We ran transition-state theory on HSE06-D3(BJ)//r2SCAN+rVV10 with a CCSD(T) cluster correction on the reaction O-H* + AlH3(NMe3) → O-AlH2(NMe3)* + H2 (first ligand exchange) on α-cristobalite SiO2(101) with 4.9 single silanols per nm² (1.63 nm² cell) (remark: r2SCAN+rVV10 missed its lab check on barriers; this method's largest rise lies between other states) and found that its log10 of the rate constant (s⁻¹) for reaction from the adsorbed state at 300 °C is 8.1 and its log10 of the rate constant (s⁻¹) for reaction from the adsorbed state at 400 °C is 8.6.

We ran transition-state theory on r2SCAN+rVV10 on the reaction AsH2* + H* → AsH* + H2(g) (elimination from an adsorbed fragment; the group's H leaves with the other site's H) at two bonded surface atoms (Ge-AsH2 and Ge-H) on Ge(110) surface with its remaining dangling bonds terminated by H (A = 1.36 nm² per surface cell) (remark: not checked against measurements) and found that its log k (base 10, s⁻¹), 300 °C is -1.0, its log k (base 10, s⁻¹), 400 °C is 1.2 and its log k (base 10, s⁻¹), 500 °C is 2.9.

When the reaction N-H* + Sb(NMe2)3 → N-Sb(NMe2)2* + HNMe2 (first ligand exchange) on β-Si3N4(0001) substrate with reactive-site densities of 6.0 NH2/nm² and 6.0 NH/nm² (A = 1.50 nm² per surface cell) is calculated with transition-state theory on HSE06-D3(BJ)//r2SCAN+rVV10 (remark: r2SCAN+rVV10 missed its lab check on barriers), the log10 of the rate constant in s⁻¹ from the adsorbed state at 100 °C is 0.7, the log10 of the rate constant in s⁻¹ from the adsorbed state at 200 °C is 3.1, the log10 of the rate constant in s⁻¹ from the adsorbed state at 300 °C is 4.7 and the log10 of the rate constant in s⁻¹ from the adsorbed state at 400 °C is 5.8.

When the reaction O-H* + Mn(iPr-amd)2 → O-Mn(iPr-amd)* + HiPr-amd (first ligand exchange; iPr-amd = N,N'-diisopropylacetamidinato) on hydroxylated HfO2 (monoclinic) (-111), 2.3 terminal + 2.3 bridging OH/nm^2 (A = 1.31 nm² per surface cell) is calculated with transition-state theory on r2SCAN+rVV10 (remark: this method missed its lab check on barriers; a barrierless path may exist; crowded by its periodic images; the products lie above the transition state), the log10 of the rate constant in s⁻¹ from the adsorbed state at 100 °C is 8.6, the log10 of the rate constant in s⁻¹ from the adsorbed state at 200 °C is 9.5, the log10 of the rate constant in s⁻¹ from the adsorbed state at 300 °C is 10.1 and the log10 of the rate constant in s⁻¹ from the adsorbed state at 400 °C is 10.5.

We ran transition-state theory on HSE06-D3(BJ)//r2SCAN+rVV10 on the etch step (*Si)(*SiH)2SiF + HF(g) + H2O(g) → (*Si)(*SiH)SiF2 + *SiH2 + H2O(g) (HF breaking the Si-Si chain bond, with H2O as the proton's relay) on Si(110) surface with each topmost Si atom bonded to one H atom (simulation cell of 1.25 nm²) (remark: r2SCAN+rVV10 missed its lab check on barriers; a lower path may exist) and found that its log10 of the rate constant in s⁻¹ for reaction from the adsorbed state at 25 °C is -22.0, its log10 of the rate constant in s⁻¹ for reaction from the adsorbed state at 250 °C is -7.8 and its log10 of the rate constant in s⁻¹ for reaction from the adsorbed state at 600 °C is -0.3.

When the etch step (*Si)2(*SiH)GeF + HF(g) → (*Si)2GeF2 + *SiH2 (HF breaking the Ge-Si dimer bond) on Si0.5Ge0.5(100)-(2×1), with one H on each dimer atom (at a site where one Ge atom starts bonded to F at 1.76, Si at 2.40, Si at 2.41, Si at 2.45 Å, 1.22 nm² cell) is calculated with transition-state theory on rev-vdW-DF2//r2SCAN+rVV10 (remark: r2SCAN+rVV10 missed its lab check on barriers; one random arrangement of the alloy), the log10 of the rate constant (s⁻¹) from the adsorbed state at 25 °C is -11.6, the log10 of the rate constant (s⁻¹) from the adsorbed state at 250 °C is -1.1 and the log10 of the rate constant (s⁻¹) from the adsorbed state at 600 °C is 4.4.

When the reaction AsH2C(CH3)3(g) + Cl* → AsHC(CH3)3* + HCl(g) (exchange with a surface group; the molecule's H atom bonds to the surface group's Cl atom, and the rest of the molecule stays on the surface) at a surface Ga atom at the trench's edge on otherwise bare β2(2×4)-reconstructed GaAs(001) surface (H on an adjacent As, 2.55 nm² surface cell) is calculated with transition-state theory on ωB97M-V//r2SCAN+rVV10 (remark: not checked against measurements; a higher saddle may lie on the way; a lower path may exist; the barrier may be largely the molecule's release from another site), the log10 of the rate constant in s⁻¹ from the adsorbed state at 400 °C is -5.1, the log10 of the rate constant in s⁻¹ from the adsorbed state at 550 °C is -1.8 and the log10 of the rate constant in s⁻¹ from the adsorbed state at 700 °C is 0.5.